HSE06 gives a complex of a B substitutional and a Sn substitutional (BC–SnC) in diamond (C) (charge 0, spin 1/2, about C3v symmetry, nucleus: C with 4 C at 1.52 to 1.54 Å, 3.62 Å from the atom with the most spin, mean of 3 alike) a smallest-magnitude principal value of the ¹³C hyperfine tensor of 12.2 MHz, a ¹³C hyperfine tensor eigenvalue with the second-largest absolute value of 12.4 MHz, a ¹³C hyperfine tensor eigenvalue with the largest absolute value of 18.9 MHz and a core-polarization contribution to the ¹³C isotropic hyperfine coupling constant of -1.82 MHz.